We ran r2SCAN on HSE06 geometries on Al on Ga's site next to Ca on Ga's site in wurtzite GaN (P63mc) (charge 0, spin 1/2, about C1 symmetry, nucleus: Ga with 4 N at 1.93 to 1.95 Å, 3.38 Å from the atom with the most spin) (remark: the isotropic part lacks core polarization; in a test radical the isotropic part was over 25% off the all-electron value) and found that its isotropic hf interaction constant a of ⁶⁹Ga is -16.5 MHz and its ⁶⁹Ga anisotropic hyperfine parameter b (A∥ = a + 2b) is 0.57 MHz.